First-principles data

monoclinic SrCrCoPdP₃ [#11] by r²SCAN => maximum local magnetic moment 2.20 μ_B, saturation magnetisation μ_0M_s 0.00 T, Fermi-level spin polarization magnitude 0.00 %
orthorhombic In₂C [#28] by r²SCAN => formation energy 0.01 eV/atom